Calculated properties

Zn4Mg2Se3Te3 in P3m1, #156, same cell size and shape as Cd2Zn4Se3Te3 by DFT (LDA) -> calculated E_g 0.42 eV